{"compound": "tetragonal YNiHgSn2", "space_group": "I-4m2", "method": "LDA (VWN)", "DOS within ~0.2 eV of EF [states/eV per atom]": 0.315}
{"compound": "rhombohedral CdSn2As2", "space_group": "R-3m", "system": "+3% [11-20]/[1-100] shear strain", "method": "DFT-HSE06", "DOS within ~0.2 eV of EF [states/eV per atom]": 0.254, "energy relative to the unstrained structure [meV/atom]": 1.922, "τ_shear [GPa]": 0.823}
{"compound": "tetragonal NbW3", "space_group": "P4/mmm", "method": "DFT-HSE06", "DOS within ~0.2 eV of EF [states/eV per atom]": 0.309, "mean carrier speed at the Fermi energy [10⁵ m/s]": 8.688, "shear modulus (VRH average) [GPa]": 129.6, "VRH-averaged elastic modulus E [GPa]": 338.4, "C11 [GPa]": 505.1, "C12 [GPa]": 185.7}
{"compound": "tetragonal PtNiCu2", "space_group": "I-4m2", "method": "DFT-PBEsol", "DOS within ~0.2 eV of EF [states/eV per atom]": 1.145, "shear modulus (VRH average) [GPa]": 69.70, "VRH-averaged elastic modulus E [GPa]": 188.6, "direction-averaged ωp [eV]": 3.874, "bare in-plane plasma frequency ωp,ab [eV]": 4.076, "free-carrier plasma energy in the c direction [eV]": 3.435}